Calculated properties

DFT (LDA) run on Zn2SeTe (space group #160), +1% biaxial strain in the (0001) plane finished: computed Eg = 0.55 eV [experiment: unstrained ZnSe0.5Te0.5 (alloy, F-43m): band gap 2.3 eV]